Crystal, Space group, Functional, Volume [Å³ per atom]
Ni1 Pt3 Ti1, Cm, r2SCAN+rVV10, 14.2